Relaxed structures from a DFT study of Pd at the coincidence interface of Ru(0001) with bcc Ta(110)

They can include metastable forms and reference structures, such as a clean host or a free molecule. Learned potentials proposed many of the starting structures, and made any amorphous part.

A periodic cell (PdRu83Ta40), relaxed in r2SCAN with the first 22 atoms held:
124
Lattice="-4.0563 7.0257 0 -6.7605 -7.0257 0 -0.5443 -0.341 24.4468" pbc="T T T"
Ta -5.84 -5.061 20.402
Ta -8.843 -3.606 20.443
Ta -6.482 -2.196 20.449
Ta -9.472 -0.865 20.43
Ta -4.063 -0.865 20.43
Ta -7.08 0.648 20.432
Ta -1.671 0.648 20.432
Ta -4.488 1.965 20.402
Ta -7.491 3.42 20.443
Ta -5.131 4.83 20.449
Ru -6.695 -4.581 22.696
Ru -5.197 -2.349 22.712
Ru -7.977 -2.241 22.729
Ru -2.569 -2.241 22.729
Ru -9.255 0.135 22.736
Ru -3.846 0.135 22.736
Ru -7.994 2.344 22.735
Ru -2.585 2.344 22.735
Ru -5.344 2.445 22.696
Ru -3.846 4.677 22.712
Ru -6.494 -0.021 22.759
Ru -1.085 -0.021 22.759
Ru -6.044 -5.842 0.429
Ru -7.428 -3.503 0.423
Ru -4.714 -3.524 0.416
Ru -8.761 -1.156 0.42
Ru -6.043 -1.19 0.423
Ru -3.353 -1.155 0.418
Ru -7.375 1.161 0.441
Ru -4.691 1.183 0.431
Ru -1.967 1.161 0.442
Ru -6.076 3.524 0.419
Ru -3.363 3.501 0.411
Ru -4.691 5.836 0.424
Ru -6.059 -4.285 2.533
Ru -7.406 -1.951 2.526
Ru -4.693 -1.959 2.529
Ru -1.999 -1.951 2.525
Ru -8.751 0.391 2.53
Ru -6.043 0.382 2.535
Ru -3.343 0.39 2.53
Ru -0.635 0.383 2.533
Ru -7.408 2.73 2.534
Ru -4.708 2.742 2.532
Ru -2 2.73 2.534
Ru -3.341 5.067 2.524
Ru -6.054 -5.854 4.669
Ru -7.409 -3.516 4.68
Ru -4.703 -3.514 4.681
Ru -8.759 -1.174 4.675
Ru -6.055 -1.175 4.672
Ru -3.347 -1.177 4.673
Ru -7.41 1.167 4.67
Ru -4.703 1.171 4.674
Ru -1.996 1.167 4.67
Ru -6.056 3.515 4.678
Ru -3.351 3.514 4.675
Ru -4.698 5.853 4.677
Ru -6.053 -4.297 6.82
Ru -7.399 -1.962 6.808
Ru -1.989 -1.959 6.808
Ru -4.696 -1.948 6.82
Ru -8.763 0.386 6.817
Ru -6.074 0.391 6.782
Ru -3.346 0.374 6.781
Ru -0.653 0.398 6.813
Ru -7.409 2.732 6.827
Ru -4.702 2.737 6.79
Ru -2.006 2.733 6.83
Ru -3.346 5.074 6.816
Ru -6.072 -5.868 8.925
Ru -7.4 -3.52 8.928
Ru -4.715 -3.499 8.928
Ru -8.735 -1.195 8.909
Ru -6.066 -1.173 8.922
Ru -3.298 -1.206 8.917
Ru -7.448 1.175 8.935
Pd -4.723 1.151 8.942
Ru -2.02 1.171 8.926
Ru -6.063 3.522 8.933
Ru -3.361 3.544 8.932
Ru -4.699 5.863 8.925
Ru -6.025 -4.359 11.074
Ru -7.29 -2.033 11.068
Ru -4.663 -1.889 11.063
Ru -8.826 0.334 11.058
Ru -3.412 0.327 11.108
Ru -6.167 0.461 11.126
Ru -0.729 0.47 11.063
Ru -4.669 2.661 11.117
Ru -7.46 2.78 11.075
Ru -2.037 2.778 11.068
Ru -5.938 4.997 11.086
Ru -3.306 5.14 11.066
Ta -7.395 -4.294 13.345
Ta -4.984 -2.952 13.357
Ta -2.621 -1.453 13.385
Ta -8.021 -1.445 13.373
Ta -10.845 -0.148 13.375
Ta -5.439 -0.144 13.399
Ta -8.425 1.334 13.364
Ta -3.008 1.329 13.371
Ta -6.041 2.733 13.352
Ta -3.631 4.075 13.358
Ta -5.915 -4.995 15.724
Ta -8.871 -3.615 15.723
Ta -6.464 -2.199 15.738
Ta -9.434 -0.793 15.725
Ta -4.022 -0.795 15.739
Ta -6.98 0.599 15.749
Ta -1.565 0.596 15.743
Ta -4.562 2.028 15.727
Ta -7.522 3.41 15.727
Ta -5.111 4.824 15.741
Ta -7.385 -4.32 18.05
Ta -4.979 -2.901 18.07
Ta -7.94 -1.52 18.069
Ta -2.531 -1.521 18.073
Ta -10.932 -0.092 18.067
Ta -5.524 -0.092 18.071
Ta -8.481 1.309 18.071
Ta -3.071 1.309 18.072
Ta -6.033 2.706 18.052
Ta -3.626 4.126 18.069

A slab (PdRu84Ta40), relaxed in r2SCAN with the first 22 atoms held:
125
Lattice="-4.0563 7.0257 0 -6.7605 -7.0257 0 0 0 34.99" pbc="T T F"
Ta -5.84 -5.061 13.443
Ta -4.488 1.965 13.443
Ta -6.482 -2.196 13.49
Ta -9.472 -0.865 13.47
Ta -4.063 -0.865 13.47
Ta -7.08 0.648 13.472
Ta -1.671 0.648 13.472
Ta -7.491 3.42 13.483
Ta -2.083 3.42 13.483
Ta -5.131 4.83 13.49
Ru -6.695 -4.581 15.737
Ru -5.344 2.445 15.737
Ru -5.197 -2.349 15.753
Ru -7.977 -2.241 15.77
Ru -2.569 -2.241 15.77
Ru -6.494 -0.021 15.8
Ru -1.085 -0.021 15.8
Ru -9.255 0.135 15.776
Ru -3.846 0.135 15.776
Ru -7.994 2.344 15.776
Ru -2.585 2.344 15.776
Ru -3.846 4.677 15.753
Pd -4.567 2.003 4.583
Ta -5.495 -0.061 6.446
Ta -3.638 4.067 6.446
Ta -7.398 -4.313 6.495
Ta -4.983 -2.901 6.499
Ta -7.95 -1.506 6.485
Ta -2.541 -1.505 6.496
Ta -8.502 1.299 6.499
Ta -3.015 1.27 6.497
Ta -6.124 2.741 6.493
Ta -4.15 6.911 6.498
Ta -5.918 -5.017 8.77
Ta -3.505 -3.602 8.788
Ta -6.466 -2.203 8.754
Ta -9.435 -0.812 8.754
Ta -4.033 -0.799 8.762
Ta -7.003 0.602 8.756
Ta -1.572 0.587 8.795
Ta -4.566 2.008 8.763
Ta -2.132 3.408 8.751
Ta -5.107 4.809 8.761
Ta -7.395 -4.33 11.091
Ta -4.989 -2.895 11.109
Ta -7.942 -1.518 11.103
Ta -2.534 -1.518 11.111
Ta -5.527 -0.089 11.104
Ta -0.114 -0.105 11.109
Ta -8.485 1.309 11.111
Ta -3.08 1.305 11.115
Ta -6.039 2.701 11.094
Ta -3.631 4.115 11.102
Ru -6.587 -6.182 17.916
Ru -5.258 -3.865 17.905
Ru -7.97 -3.841 17.913
Ru -9.304 -1.495 17.91
Ru -6.586 -1.53 17.916
Ru -3.895 -1.496 17.91
Ru -7.917 0.821 17.933
Ru -5.235 0.844 17.916
Ru -2.509 0.821 17.933
Ru -6.618 3.184 17.913
Ru -3.905 3.16 17.904
Ru -5.234 5.495 17.915
Ru -6.602 -4.624 20.022
Ru -7.949 -2.289 20.018
Ru -5.237 -2.296 20.016
Ru -2.541 -2.289 20.017
Ru -6.585 0.045 20.026
Ru -1.177 0.045 20.026
Ru -9.294 0.053 20.022
Ru -3.886 0.053 20.022
Ru -7.949 2.392 20.02
Ru -5.25 2.402 20.021
Ru -2.541 2.392 20.02
Ru -3.885 4.73 20.016
Ru -6.592 -6.193 22.156
Ru -7.947 -3.853 22.162
Ru -5.243 -3.851 22.162
Ru -9.299 -1.509 22.158
Ru -6.592 -1.511 22.156
Ru -3.89 -1.509 22.158
Ru -7.945 0.831 22.158
Ru -5.24 0.833 22.156
Ru -2.536 0.831 22.158
Ru -6.595 3.173 22.162
Ru -3.891 3.174 22.162
Ru -5.24 5.515 22.156
Ru -6.594 -4.631 24.306
Ru -7.945 -2.29 24.304
Ru -5.241 -2.289 24.304
Ru -2.537 -2.29 24.304
Ru -9.297 0.052 24.305
Ru -6.594 0.052 24.305
Ru -3.888 0.052 24.305
Ru -1.185 0.052 24.305
Ru -7.946 2.394 24.305
Ru -5.242 2.394 24.306
Ru -2.537 2.394 24.305
Ru -3.889 4.737 24.304
Ru -6.594 -6.193 26.437
Ru -7.946 -3.851 26.439
Ru -5.242 -3.851 26.438
Ru -9.298 -1.508 26.44
Ru -6.593 -1.51 26.44
Ru -3.889 -1.508 26.44
Ru -7.946 0.833 26.44
Ru -5.242 0.833 26.437
Ru -2.538 0.833 26.44
Ru -6.594 3.175 26.439
Ru -3.89 3.175 26.438
Ru -5.241 5.516 26.44
Ru -6.594 -4.631 28.483
Ru -7.946 -2.29 28.483
Ru -5.243 -2.289 28.483
Ru -2.538 -2.29 28.483
Ru -9.3 0.051 28.483
Ru -6.595 0.051 28.483
Ru -3.892 0.051 28.483
Ru -1.187 0.051 28.483
Ru -7.946 2.393 28.483
Ru -5.242 2.394 28.482
Ru -2.538 2.393 28.483
Ru -3.891 4.736 28.483

A slab (PdRu83Ta40), relaxed in r2SCAN with the first 22 atoms held:
124
Lattice="-4.0563 7.0257 0 -6.7605 -7.0257 0 0 0 34.99" pbc="T T F"
Ta -5.84 -5.061 13.443
Ta -4.488 1.965 13.443
Ta -6.482 -2.196 13.49
Ta -9.472 -0.865 13.47
Ta -4.063 -0.865 13.47
Ta -7.08 0.648 13.472
Ta -1.671 0.648 13.472
Ta -7.491 3.42 13.483
Ta -2.083 3.42 13.483
Ta -5.131 4.83 13.49
Ru -6.695 -4.581 15.737
Ru -5.344 2.445 15.737
Ru -5.197 -2.349 15.753
Ru -7.977 -2.241 15.77
Ru -2.569 -2.241 15.77
Ru -6.494 -0.021 15.8
Ru -1.085 -0.021 15.8
Ru -9.255 0.135 15.776
Ru -3.846 0.135 15.776
Ru -7.994 2.344 15.776
Ru -2.585 2.344 15.776
Ru -3.846 4.677 15.753
Ta -7.412 -4.32 6.499
Ta -4.974 -2.915 6.499
Ta -7.949 -1.506 6.505
Ta -2.541 -1.506 6.504
Ta -5.511 -0.105 6.499
Ta -0.103 -0.104 6.499
Ta -8.49 1.302 6.502
Ta -3.082 1.302 6.502
Ta -6.06 2.706 6.499
Ta -3.621 4.11 6.499
Ta -5.919 -5.018 8.765
Ta -3.484 -3.614 8.759
Ta -6.462 -2.211 8.765
Ta -9.44 -0.806 8.765
Ta -4.031 -0.806 8.765
Ta -7.002 0.597 8.765
Ta -1.593 0.597 8.765
Ta -4.567 2.008 8.765
Ta -2.132 3.412 8.76
Ta -5.11 4.814 8.765
Ta -7.392 -4.325 11.09
Ta -4.983 -2.902 11.107
Ta -7.942 -1.518 11.108
Ta -2.534 -1.519 11.109
Ta -5.527 -0.098 11.108
Ta -0.119 -0.098 11.108
Ta -8.489 1.304 11.111
Ta -3.08 1.304 11.11
Ta -6.04 2.7 11.09
Ta -3.631 4.124 11.107
Ru -6.586 -6.182 17.917
Ru -5.257 -3.865 17.905
Ru -7.971 -3.843 17.908
Ru -9.303 -1.496 17.912
Ru -6.585 -1.53 17.916
Ru -3.895 -1.496 17.911
Ru -7.917 0.82 17.934
Ru -5.235 0.844 17.916
Ru -2.508 0.821 17.929
Ru -6.618 3.184 17.914
Ru -3.905 3.159 17.9
Ru -5.234 5.495 17.916
Ru -6.603 -4.625 20.019
Ru -7.95 -2.291 20.014
Ru -5.237 -2.296 20.015
Ru -2.541 -2.289 20.016
Ru -6.584 0.044 20.027
Ru -1.176 0.045 20.023
Ru -9.295 0.051 20.026
Ru -3.885 0.054 20.019
Ru -7.949 2.39 20.019
Ru -5.248 2.401 20.018
Ru -2.541 2.391 20.026
Ru -3.884 4.729 20.013
Ru -6.593 -6.194 22.166
Ru -7.947 -3.854 22.162
Ru -5.243 -3.852 22.16
Ru -9.299 -1.51 22.168
Ru -6.593 -1.511 22.154
Ru -3.891 -1.51 22.156
Ru -7.945 0.829 22.156
Ru -5.239 0.832 22.164
Ru -2.536 0.831 22.157
Ru -6.594 3.172 22.16
Ru -3.89 3.173 22.161
Ru -5.239 5.515 22.154
Ru -6.594 -4.628 24.306
Ru -7.942 -2.294 24.303
Ru -5.241 -2.29 24.3
Ru -2.537 -2.291 24.303
Ru -9.297 0.05 24.311
Ru -1.188 0.049 24.303
Ru -6.591 0.05 24.304
Ru -3.885 0.051 24.302
Ru -7.947 2.394 24.298
Ru -5.241 2.397 24.304
Ru -2.537 2.394 24.311
Ru -3.893 4.734 24.302
Ru -6.599 -6.192 26.435
Ru -7.958 -3.858 26.425
Ru -5.234 -3.851 26.437
Ru -9.296 -1.517 26.438
Ru -6.591 -1.508 26.436
Ru -3.89 -1.509 26.431
Ru -7.945 0.832 26.43
Ru -5.239 0.835 26.437
Ru -2.537 0.841 26.419
Ru -6.602 3.168 26.435
Ru -3.878 3.172 26.419
Ru -5.244 5.514 26.439
Ru -6.57 -4.638 28.479
Ru -7.923 -2.259 28.483
Ru -5.221 -2.269 28.476
Ru -2.552 -2.302 28.474
Ru -6.61 0.035 28.479
Ru -3.908 0.016 28.48
Ru -1.159 0.011 28.48
Ru -9.291 0.057 28.482
Ru -7.948 2.389 28.478
Ru -5.265 2.415 28.478
Ru -3.918 4.772 28.482
Pd -2.538 2.391 28.667
